Simulation summary

formula & space group & system & theory & remark & result \\
\hline
Zn$_2$SeTe & P3m1 & - & GLLB-SC & - & hole conductivity effective mass (directional harmonic mean) 0.261 mₑ \\
InGaPSb & R3m & V$_\text{Sb}^{0}$ center (next to 1 Ga and 3 In), 32 atoms/cell & DFT-LDA & doubtful & total magnetization of the cell 0.299 μ_B; maximum site-projected spin moment 0.028 μ_B \\
HfNbN$_2$ & P3m1 & - & DFT (PBE) & - & near-Fermi-level density of states (DOS, window half-width ≈ 0.4 eV) 0.351 states/eV per atom \\
B20 cobalt monogermanide & P2$_1$3 & V$_\text{Ge}^{0}$ center, 32 atoms/cell & DFT (PBE) & doubtful: the moment doesn't fit the electron count, so bands are partly filled on this k-mesh & total magnetization of the cell 4.752 μ_B; maximum site-projected spin moment 0.583 μ_B \\
indium nitride & F$\bar{4}$3m & (110)-oriented surface, 3.6 Å thick film & DFT (PBE) & - & avg. NN distance r$_{NN}$ 2.066 angstrom; slab thickness between the outermost nuclei 1.819 angstrom; minimum atomic pair distance r$_{min}$ 2.066 angstrom \\
CrFeN2 & P3m1 & S substituting for N (next to 1 Cr and 3 Fe), 25% S & RPBE & - & near-Fermi-level density of states (DOS, window half-width ≈ 0.4 eV) 0.665 states/eV per atom; degree of spin polarisation around E$_F$ -9.98 %; total magnetization of the cell 4.228 μ_B; maximum site-projected spin moment 1.705 μ_B \\
PtPdSi$_2$ & Pmn2$_1$ & - & PET-OMat-S (machine-learned potential) & - & average volume per atom 15.2 Å3/atom \\
In$_2$AlAs$_3$ & P3m1 & Se$_\text{As}$ center (site 5 of 6), on 1 of 24 sublattice sites & PET-OMat-S (machine-learned potential) & - & substitution energy E$_{sub}$ -0.51 eV \\